Simulation summary

LAK on r2SCAN geometries predicts that an O atom (bonded to 3 In and 1 Ga at 1.89 to 2.28 Å) in a-InGaZnO4 cooled at a rate of 3 × 10¹² K/s (quenched sample no. 2, free of defects) (remark: such values missed their lab check; a learned potential made the glass) has a NQCC C_Q for ¹⁷O of -2.43 MHz.